MACE-MPA-0 (machine-learned potential) predicts that tetragonal TaTi₂W₃ (space group P4/mmm) has a stiffness matrix element C44 of 39.50 GPa, a ν (Hill average) of 0.377, a longitudinal acoustic velocity (polycrystalline average) of 4.131 km/s, an aggregate shear-wave velocity V_S of 1.834 km/s and a Debye temperature derived from elastic moduli of 242.5 K. PBEsol predicts that tetragonal Ca₂PdH₄ (space group I4/mmm) has a lowest q = 0 optical phonon frequency ν_opt (minus sign if imaginary) of 125.5 1/cm.